compound, case, functional, remark, energy relative to the wurtzite phase [meV per formula unit]
rs-AlN with 25 cation% Be and 25 cation% Ge, "stress-free, Al24Be12Ge12N48 SQS supercell, one configuration", HSE06 on r2SCAN+rVV10 geometries, the same calculation in r2SCAN+rVV10 missed its lab check, 596.8
planar-constrained hexagonal h-Zn0.67Mg0.33O doped with Ge on 4.17% of cation sites and charge-balanced by 4.17% cation vacancies, "stress-free, Zn28Mg16Ge2O48 SQS supercell, one configuration", DFT-LDA, not checked against measurements, 13.5
"GaN, layered hexagonal, buckling suppressed by constraint, cation-site dopants Be (16.7%) and Ti (16.7%)", "stress-free, Ga32Be8Ti8N48 SQS supercell, one configuration", r2SCAN+rVV10, not checked against measurements, 310.5
zinc blende AlN with Sr on 4.17% of the cation sites and Si on 4.17% of the cation sites, "stress-free, one quasi-random Al44Sr2Si2N48 cell", r2SCAN+rVV10, not checked against measurements, 66.6